First-principles data

[MEAM (force field)] A15 Ti3Pt, at 3 GPa (remark: without LO-TO splitting): ω_max(Γ) = 381 cm⁻¹
[PBEsol] monoclinic BiGaO3 (space group No. 8), at 12 GPa (remark: without LO-TO splitting): ω_max(Γ) = 692 cm⁻¹
[HSE06] tetragonal GaTiO (space group No. 129) (remark: without LO-TO splitting): ω_max(Γ) = 834 cm⁻¹
[PBEsol] trigonal AlB3P2As2 (space group No. 156) (remark: without LO-TO splitting): ω_max(Γ) = 729 cm⁻¹